Computed values

| compound | system | functional | remark | result |
|---|---|---|---|---|
| α-cristobalite SiO2(101) surface with a single-silanol density of 4.9 nm⁻² | reaction O-H* + Ni(acac)2 → O-Ni(acac)* + Hacac (first ligand exchange), lateral cell area of 1.63 nm² | transition-state theory on r2SCAN+rVV10 | this method missed its lab check on barriers; a spin crossing wasn't calculated; its electronic state is in doubt; the products lie above the transition state | log10 of the rate coefficient in s⁻¹ for crossing the barrier out of the adsorbed state at 100 °C -0.8; log10 of the rate coefficient in s⁻¹ for crossing the barrier out of the adsorbed state at 200 °C 2.1; log10 of the rate coefficient in s⁻¹ for crossing the barrier out of the adsorbed state at 300 °C 4.0; log10 of the rate coefficient in s⁻¹ for crossing the barrier out of the adsorbed state at 400 °C 5.3 |
| Si(001)-(2×1):H | reaction H* + H* → H2(g) (recombinative desorption) at neighbouring atoms of two dimers in one row (Si-H and Ge-H), lateral cell area of 2.36 nm² | transition-state theory on rev-vdW-DF2//r2SCAN+rVV10 | r2SCAN+rVV10 missed its lab check on barriers | log10[k(400 °C)/s⁻¹] 1.5; log10[k(600 °C)/s⁻¹] 4.5; log10[k(800 °C)/s⁻¹] 6.3; log10[k(1000 °C)/s⁻¹] 7.6 |
| α-AlF3(11-20) | ligand transfer F* + Si(CH3)4 → CH3* + SiF(CH3)3, which hands CH3 to a top Al atom (originally bonded to 5 F), 1.39 nm² cell | transition-state theory on ωB97M-V//r2SCAN+rVV10 | r2SCAN+rVV10 missed its lab check on barriers | log10 of the unimolecular rate constant in s⁻¹ at 150 °C, adsorbed state to transition state 0.0; log10 of the unimolecular rate constant in s⁻¹ at 250 °C, adsorbed state to transition state 2.3; log10 of the unimolecular rate constant in s⁻¹ at 350 °C, adsorbed state to transition state 4.0 |
| Al(111) with 0.9 F per nm² on its terrace | etch step *AlF + *F → AlF2(g) (the Al is an adatom, and takes F from the terrace), 1.10 nm² cell | transition-state theory on RPBE//r2SCAN+rVV10 | not checked against measurements; the products lie above the transition state; the saddle may be that of another motion | log10 of the rate constant in reciprocal seconds for surmounting the barrier from the start of the path, at 25 °C 11.5; log10 of the rate constant in reciprocal seconds for surmounting the barrier from the start of the path, at 250 °C 11.8; log10 of the rate constant in reciprocal seconds for surmounting the barrier from the start of the path, at 600 °C 12.0 |
| Si(110), with one H on each top Si atom | etch step (*Si)(*SiH)2SiH + HF(g) + HF(g) → (*Si)(*SiH)2SiF + HF(g) + H2(g) (HF replacing H, with a second HF as the proton's relay), 1.25 nm² cell | transition-state theory on HSE06-D3(BJ)//r2SCAN+rVV10 with a ωB97M-V cluster correction | r2SCAN+rVV10 missed its lab check on barriers | common logarithm of the rate coefficient in s⁻¹ for crossing the barrier from the adsorbed state at 25 °C -12.6; common logarithm of the rate coefficient in s⁻¹ for crossing the barrier from the adsorbed state at 250 °C -2.5; common logarithm of the rate coefficient in s⁻¹ for crossing the barrier from the adsorbed state at 600 °C 2.8 |
| Mo(110)-(2×1)-O surface (0.5 ML, threefold hollow sites) | reaction H2S → SH* + H* (dissociative adsorption), lateral cell area of 1.12 nm² | transition-state theory on rev-vdW-DF2//r2SCAN+rVV10 | r2SCAN+rVV10 missed its lab check on barriers | log10 of the rate coefficient in s⁻¹ for crossing the barrier out of the adsorbed state at 100 °C 10.9; log10 of the rate coefficient in s⁻¹ for crossing the barrier out of the adsorbed state at 200 °C 11.2; log10 of the rate coefficient in s⁻¹ for crossing the barrier out of the adsorbed state at 300 °C 11.4; log10 of the rate coefficient in s⁻¹ for crossing the barrier out of the adsorbed state at 400 °C 11.6 |
| otherwise Cl-covered Ge(001)-2×1 | reaction PH3(g) → PH2* + H* (dissociative adsorption) at the two atoms of one dimer (bare Ge and bare Ge), 2.56 nm² cell | transition-state theory on r2SCAN+rVV10 | this method missed its lab check on barriers | log10 of the rate coefficient in s⁻¹ for crossing the barrier out of the adsorbed state at 300 °C 4.1; log10 of the rate coefficient in s⁻¹ for crossing the barrier out of the adsorbed state at 400 °C 5.3; log10 of the rate coefficient in s⁻¹ for crossing the barrier out of the adsorbed state at 500 °C 6.2 |
| β-Si3N4(10-10) surface with 4.5 NH2/nm² and 4.5 NH/nm² | reaction NH2* + H2S → SH* + NH3 (surface group's replacement), lateral cell area of 1.32 nm² | transition-state theory on HSE06-D3(BJ)//r2SCAN+rVV10 | not checked against measurements | common logarithm of the rate constant in s⁻¹ for going from an intermediate over the barrier at 300 °C 3.0; common logarithm of the rate constant in s⁻¹ for going from an intermediate over the barrier at 400 °C 4.4 |
| otherwise bare AlAs(110) | reaction C2H5* → H* + C2H4(g) (β-hydride elimination; the group's β H atom goes to a surface As atom that is bonded to its site) at two bonded surface atoms (Al-C2H5 and bare As), lateral cell area of 1.36 nm² | transition-state theory on RPBE//r2SCAN+rVV10 | not checked against measurements; the products lie above the transition state | log10[k(400 °C)/s⁻¹] 2.5; log10[k(550 °C)/s⁻¹] 4.3; log10[k(700 °C)/s⁻¹] 5.6 |
| Ru(0001)-(2×2)-O surface (0.25 ML, hcp sites) | reaction H2O → OH* + H* (dissociative adsorption), lateral cell area of 1.01 nm² | transition-state theory on rev-vdW-DF2//r2SCAN+rVV10 | r2SCAN+rVV10 missed its lab check on barriers | log10 of the rate coefficient in s⁻¹ for crossing the barrier out of the adsorbed state at 300 °C 7.3; log10 of the rate coefficient in s⁻¹ for crossing the barrier out of the adsorbed state at 400 °C 8.1 |
| otherwise H-covered 4H-SiC(11-20) | reaction SiH3* → SiH2* + H* (decomposition of an adsorbed fragment; the group's H moves to a surface C atom that is bonded to its site) at two bonded surface atoms (Si-SiH3 and bare C), lateral cell area of 1.07 nm² | transition-state theory on r2SCAN+rVV10 | this method missed its lab check on barriers | log10[k(1100 °C)/s⁻¹] 8.8; log10[k(1350 °C)/s⁻¹] 9.5; log10[k(1600 °C)/s⁻¹] 9.9 |
| Ga-adatom-stabilized clean GaN(0001)-(2×2) surface | reaction N2H4(g) → N2H3* + H* (dissociative adsorption; N2H3 goes to the Ga rest atom and H to the Ga adatom) at an adatom and the nearest rest atom (bare Ga and bare Ga), lateral cell area of 1.05 nm² | transition-state theory on HSE06-D3(BJ)//r2SCAN+rVV10 | r2SCAN+rVV10 missed its lab check on barriers | log10 of the rate coefficient in s⁻¹ for crossing the barrier out of the adsorbed state at 700 °C 8.0; log10 of the rate coefficient in s⁻¹ for crossing the barrier out of the adsorbed state at 900 °C 9.0; log10 of the rate coefficient in s⁻¹ for crossing the barrier out of the adsorbed state at 1100 °C 9.7 |
| hydroxylated α-Al2O3(0001) with 15.3 bridging OH/nm² | reaction O-H* + O-Zr(NMe2)3* → (O)2Zr(NMe2)2* + HNMe2 (later ligand exchange; following O-H* + Zr(NMe2)4 → O-Zr(NMe2)3* + HNMe2; the grafted Zr is bonded to one O and two OH of the surface), lateral cell area of 1.37 nm² | transition-state theory on r2SCAN+rVV10 | this method missed its lab check on barriers; the products lie above the transition state | log10[k(100 °C)/s⁻¹] 11.9; log10[k(200 °C)/s⁻¹] 12.1; log10[k(300 °C)/s⁻¹] 12.1; log10[k(400 °C)/s⁻¹] 12.2 |
| W(110) at a terrace loading of 3.5 Cl/nm² | etch step *WO2 + *Cl → WO2Cl(g) (the W is an adatom, and takes Cl from the terrace), A = 1.13 nm² per surface cell | transition-state theory on r2SCAN+rVV10 | not checked against measurements; a higher saddle may lie on the way; the products lie above the transition state | lg(k/s⁻¹) for passage over the barrier at 25 °C -3.2; lg(k/s⁻¹) for passage over the barrier at 250 °C 3.7; lg(k/s⁻¹) for passage over the barrier at 600 °C 7.4 |
| hydroxylated monoclinic ZrO2(-111), with 4.5 bridging OH per nm² | reaction O-Zr(NMe2)3* → O-Zr(NMe2)(NMeCH2)* + HNMe2 (hydrogen transfer between ligands; following O-H* + Zr(NMe2)4 → O-Zr(NMe2)3* + HNMe2; the grafted Zr is bonded to two O of the surface), 1.33 nm² cell | transition-state theory on rev-vdW-DF2//r2SCAN+rVV10 | not checked against measurements; the products lie above the transition state | log10[k(100 °C)/s⁻¹] -6.5; log10[k(200 °C)/s⁻¹] -2.5; log10[k(300 °C)/s⁻¹] 0.2; log10[k(400 °C)/s⁻¹] 2.0 |
| amorphous HfO2 with 6.7 OH per nm² | reaction O-H* + ZrCl4 → O-ZrCl3* + HCl (first ligand exchange), 1.19 nm² cell | transition-state theory on HSE06-D3(BJ)//r2SCAN+rVV10 | r2SCAN+rVV10 missed its lab check on barriers; one patch of a glass that a learned potential made; the saddle may be that of another motion | log10 of the rate coefficient in s⁻¹ for crossing the barrier out of the adsorbed state at 100 °C -2.2; log10 of the rate coefficient in s⁻¹ for crossing the barrier out of the adsorbed state at 200 °C 1.2; log10 of the rate coefficient in s⁻¹ for crossing the barrier out of the adsorbed state at 300 °C 3.4; log10 of the rate coefficient in s⁻¹ for crossing the barrier out of the adsorbed state at 400 °C 5.0 |
| hydroxylated β-Ga2O3(010) with 5.8 terminal and 5.8 bridging OH/nm² | reaction (O)2GaEt* + H2O → (O)2Ga(OH)* + C2H6 (co-reactant's ligand exchange; following O-H* + GaEt3 → O-GaEt2* + C2H6 and then O-H* + O-GaEt2* → (O)2GaEt* + C2H6; the grafted Ga is bonded to two O and two OH of the surface), lateral cell area of 1.37 nm² | transition-state theory on RPBE//r2SCAN+rVV10 | r2SCAN+rVV10 missed its lab check on barriers; a higher saddle may lie on the way; the barrier may be largely the molecule's release from another site | log10 of the rate coefficient in s⁻¹ for crossing the barrier out of the adsorbed state at 400 °C 2.1 |